Within r2SCAN, Co substituting for Cu at the Σ5 (310)[001] symmetric tilt grain boundary in θ-CuAl2 (1.1 solute atoms per nm²) (remark: not checked against measurements; may include another fault beside the boundary) is found to have a segregation energy from the same sort of site in bulk CuAl2 (negative if bound) (most stable site) of -0.09 eV.